DFT results

1. CdKRbO2 (I4mm, no. 107), +3% biaxial strain in the (001) plane: revTPSS electron effective mass 0.68 m₀